Simulation summary

When ordered RbBr₀.₆₂₅Cl₀.₃₇₅ in R-3m, rhombohedral is calculated with r2SCAN + spin-orbit coupling, the energy separation of the spin-split valence bands is 0.00 meV, the valence-band spin-splitting coefficient α is 0.00 eV Å, the magnitude of the conduction-band spin splitting is 0.00 meV and the k-linear conduction-band spin-splitting coefficient is 0.00 eV Å.

When Hf2Pd2Al in P4/mbm is calculated with DFT (r2SCAN), the Hf 5d projected DOS at the Fermi level (states/eV per Hf atom) is 0.75, the Pd 4d projected DOS at the Fermi level (states/eV per Pd atom) is 0.14 and the Al 3p projected DOS at the Fermi level (states/eV per Al atom) is 0.33.

When Pd₂Ni₂TiZrHfAs₄ in Pm, monoclinic is calculated with DFT (r2SCAN), the nearest-neighbour Ni–As distance is 2.35 Å, the nearest-neighbour Pd–As distance is 2.49 Å, the nearest-neighbour Ti–As distance is 2.56 Å, the nearest-neighbour Zr–As distance is 2.74 Å and the nearest-neighbour Hf–As distance is 2.75 Å.

We ran DFT (r2SCAN) on Ga₂Pt₉Ti in P4/mmm, tetragonal and found that its calculated fundamental gap including spin–orbit effects is 0.00 eV.

When SnSiTe₃ in P-31m, trigonal is calculated with r2SCAN+rVV10, the rigidity modulus is 12.2 GPa, the elastic modulus is 31.6 GPa, the Poisson's ratio (μ) is 0.30, the ρ is 5.59 g/cm³, the incompressibility K is 23.6 GPa and the A^U is 2.0.

We ran DFT (r2SCAN) on Nb₈HfB₁₂ in Immm, orthorhombic and found that its Re(ε) at 633 nm is 1.7 and its Im(ε) at 633 nm is 20.

When Pt₈Fe₂Ti in C2/m, monoclinic is calculated with DFT (r2SCAN), the nearest-neighbour Fe–Pt distance is 2.64 Å, the NN Pt–Pt separation is 2.71 Å and the nearest-neighbour Ti–Pt distance is 2.72 Å.

When InBi₃S₆ in Cmc2₁, orthorhombic is calculated with r2SCAN + spin-orbit coupling, the energy separation of the spin-split valence bands is 21 meV and the magnitude of the conduction-band spin splitting is 640 meV.

When Bi₅RhMg₂ in Cmcm, orthorhombic is calculated with r2SCAN+rVV10, the hyperbolic bandwidth is 0.00 eV and the average imaginary part of the interband relative permittivity (800–2500 nm) is 47.

When Cu₃Hf₂ in I4/mmm, tetragonal is calculated with DFT (r2SCAN), the Vzz at the Hf nucleus is 4.47 ×10²¹ V/m², the electric field gradient asymmetry η at the hafnium nucleus is 0.00, the magnitude of e²qQ/h at the Hf site is 364 MHz and the highest ν_NQR(Hf) is 78.1 MHz.

We ran hybrid DFT (HSE06) on RhGaF₆ in C2/m, monoclinic and found that its calculated minimum direct band gap is 4.20 eV and its calculated fundamental gap including spin–orbit effects is 4.10 eV.

When Sr₂ZnNi₂P₄O₁₆ in P1, triclinic is calculated with r2SCAN+U, the Bader partial charge averaged over Sr sites is 1.72 e, the Bader partial charge averaged over Zn sites is 1.42 e, the Bader partial charge averaged over Ni sites is 1.48 e, the Bader partial charge averaged over P sites is 3.86 e and the Bader partial charge averaged over O sites is -1.45 e.